When a 4-atom Re cluster on monolayer 1T-HfS2 (lowest flat-lying form) is calculated with r2SCAN+rVV10 (remark: the flat form isn't level), the shortest intracluster Re–Re distance is 2.27 angstrom, the minimum distance to surface S atoms is 2.24 angstrom, the net Bader charge of the cluster is 1.09 e, the Hirshfeld-partitioned net spin moment on the supported cluster is 1.2 μB and the E$_{adh}$ (vs. isolated cluster at its as-adsorbed geometry, positive if bound) is 8.60 eV.